Calculations on a CoNi5(110) slab (space group P4/mmm) (t_film = 5.2 Å) with EAM (force field) yield a surface energy of 2.3 J/m2.
With r2SCAN+D3(BJ), we obtain for the (10-10) surface of AgSb3 (space group R-3m) (12.1 Å film) (remark: doubtful: it includes the strain energy of another functional's geometry) a surface energy of 0.6 J/m2.
Calculations on the (010) surface of BaSiTe3 (space group P-1) (7.7 Å film) with PBEsol yield a surface energy of 0.2 J/m2.
With optB88-vdW, we obtain for an YPd2Zn4(100) slab (space group P4_2/mnm) (t_film = 11.0 Å) (remark: doubtful: it includes the strain energy of another functional's geometry) a surface energy of 1.5 J/m2.
With PBEsol, we obtain for a TaRhP(010) slab (space group Pnma) (t_film = 3.7 Å) a surface energy of 2.4 J/m2.
With PET-OMAD-S (machine-learned potential), we obtain for a MgTaRh2(100) slab (space group I4/mmm) (t_film = 6.3 Å) a surface energy of 1.9 J/m2.
With LDA, we obtain for a Ba2OHI(100) slab (space group C2/m) (t_film = 18.2 Å) (remark: doubtful: it includes the strain energy of another functional's geometry) a surface energy of 0.4 J/m2.
Calculations on an YAsSe(010) slab (space group Pnma) (t_film = 9.6 Å) with PBEsol yield a surface energy of 1.3 J/m2.
Calculations on a CsAuS(100) slab (space group Cmcm) (t_film = 10.4 Å) with HSE06 yield a surface energy of 0.2 J/m2.
Calculations on a HfCu2Al(10-10) slab (space group P6_3/mmc) (t_film = 3.6 Å) with PET-OMat-S (machine-learned potential) yield a surface energy of 2.1 J/m2.
With HISS, we obtain for the (101) surface of IrAuSn4 (space group P4/mmm) (15.0 Å film) (remark: doubtful: it includes the strain energy of another functional's geometry) a surface energy of 0.6 J/m2.
Calculations on an IrSbAs(110) slab (space group P2_1/c) (t_film = 8.5 Å) with SevenNet-0 (machine-learned potential) yield a surface energy of 1.1 J/m2.
With PBEsol, we obtain for a Cs2GeBr6(110) slab (space group Fm-3m) (t_film = 15.1 Å) a surface energy of 0.1 J/m2.
Calculations on a BaPtNiAl5(100) slab (space group Imm2) (t_film = 8.2 Å) with HSE06 (remark: doubtful: it includes the strain energy of another functional's geometry) yield a surface energy of 1.3 J/m2.
With r²SCAN, we obtain for the (010) surface of CeIrSb (space group Pnma) (4.5 Å film) a surface energy of 1.0 J/m2.
With rigid-ion Morse (force field), we obtain for a (001) slab of BaTiO3 (barium metatitanate) (space group P2_1/m) (t_film = 12.6 Å) a surface energy of 0.4 J/m2.